First-principles data

* Hf2ZrTiO8 (Pmm2): r2SCANh calculated widest band gap in the vicinity of the Fermi level 3.299 eV, calculated highest occupied to lowest unoccupied eigenvalue gap 3.299 eV
* Sr2GaVO6 (Fm-3m), Cl_O center, on 1 of 24 sublattice sites: HSEsol (remark: doubtful) calculated widest band gap in the vicinity of the Fermi level 2.263 eV